DFT results

- MoReSe₅TeV [Cm, monoclinic], +5.4% shear deformation between [010] and [100]: HSE06+D3 mean distance to the nearest neighbour 2.480 Å, shortest distance from Re to its first shell of neighbours 2.471 Å, longest distance from Re to its first shell of neighbours 2.496 Å
- TiMo₂S₆ (titanium molybdenum sulfide) [Cm, monoclinic], biaxial ε∥ = -2%, (100) plane: r2SCAN+D3(BJ) volume 17.7 Å³/atom
- As₂AuSi₄ [C2/m, monoclinic]: r²SCAN density of states within about 0.2 eV of the Fermi level 0.266 states/eV per atom
- MgTa2S4 [Pnnm]: PET-OMat-S (machine-learned potential) volume 18.1 Å³/atom